{"compound": "MnPd₄", "space_group": "#87", "system": "(001) face, 5.9 Å thick film", "method": "PBEsol+SOC", "remark": "not the ground state", "work function [eV]": 4.92}
{"compound": "FePt2", "system": "(10-10) film, about 13 Å thick, with Cr for the outermost Fe", "method": "HISS", "remark": "doubtful", "work function [eV]": 4.97}
{"compound": "Ba₂RhNi₂", "space_group": "#166", "system": "(101̄0) face, 3.7 Å thick film", "method": "optB86b-vdW", "remark": "doubtful: a label or description may not fit the structure that was computed", "work function [eV]": 2.30}
{"compound": "Hf₄GeSi", "space_group": "#97", "system": "(100) face, 6.5 Å thick film", "method": "r²SCAN", "work function [eV]": 2.96}
{"compound": "ZrNbTe₄", "space_group": "#12", "system": "sheet, thickness of 2 layers", "method": "HSEsol", "work function [eV]": 4.82}
{"compound": "MgAg₃ZnGa", "space_group": "#11", "system": "(100) face, 14.8 Å thick film", "method": "r²SCAN", "work function [eV]": 4.11}
{"compound": "Pd₄Si", "space_group": "#125", "system": "(101) face, 9.1 Å thick film", "method": "HISS", "work function [eV]": 4.77}
{"compound": "BaPd2Sn2", "space_group": "P4/nmm", "system": "(100) surface, 4.7 Å film", "method": "HISS+SOC", "work function [eV]": 3.65}
{"compound": "CoNi₄Al₅", "space_group": "#12", "system": "(100) face, 11.7 Å thick film", "method": "r²SCAN", "work function [eV]": 4.36}
{"compound": "SrIrZn2", "space_group": "P63/mmc", "system": "(10-10) surface, 7.4 Å film", "method": "PBEsol", "remark": "doubtful", "work function [eV]": 3.47}
{"compound": "YSc₂ZrSb₂", "space_group": "#107", "system": "(100) face, 4.2 Å thick film", "method": "HSE12s", "work function [eV]": 3.43}
{"compound": "Hf₃GaN", "space_group": "#63", "system": "(110) face, 9.5 Å thick film", "method": "HSE06", "work function [eV]": 3.50}